{"formula": "NaAsS₂(001)", "sg": "C2/c, No. 15", "case": "11.0 Å film", "xc": "rev-vdW-DF2", "ionization potential [eV]": 5.3}
{"formula": "copper hafnium sulfide Cu₂HfS₃", "sg": "P2₁/m, No. 11", "case": "(010) face, 5.5 Å film", "xc": "r²SCAN+D3(BJ)", "ionization potential [eV]": 5.2}
{"formula": "LiI", "sg": "Fm-3m", "case": "(110) surface, 6.3 Å film", "xc": "HSE06", "ionization potential [eV]": 6.2, "experiment": "LiI (Fm-3m): ionisation energy 7.3 eV (photoemission threshold)"}
{"formula": "MnSbSe₂Br(001)", "sg": "Pnma, No. 62", "case": "12.7 Å film", "xc": "r²SCAN+rVV10", "remark": "not the ground state", "ionization potential [eV]": 5.0}
{"formula": "RbNaCdO2", "sg": "C2/c", "case": "(001) surface, 7.2 Å film", "xc": "PBEsol", "ionization potential [eV]": 3.7}
{"formula": "lithium chromium bromide LiCrBr₄", "case": "neutral Cr vacancy in a sheet, 36-atom cell", "xc": "LDA", "ionization potential [eV]": 6.5}
{"formula": "ordered Hf₀.₅Ti₀.₅S₂", "sg": "C2/m, No. 12", "case": "2D sheet, 4 layers", "xc": "LDA", "ionization potential [eV]": 6.2}
{"formula": "rubidium sodium rhodium bromide Rb₂NaRhBr₆", "case": "(101̄0) slab, about 13 Å thick (on the ordered crystal's own axes)", "xc": "HSE06", "ionization potential [eV]": 6.4}